Simulation summary

- tetragonal ScB$_{2}$C$_{2}$ (I4/mcm): r²SCAN phonon-limited resistivity at 300 K 20.4 μΩ cm